Calculated properties

ωB97X gives the lithium bismuth antimonide Li6BiSb [P4/mmm] (remark: doubtful: it includes the strain energy of another functional's geometry) a ΔH_mix relative to Li3Sb (Fm-3m) and Li3Bi (Fm-3m) of 1.372 meV atom⁻¹.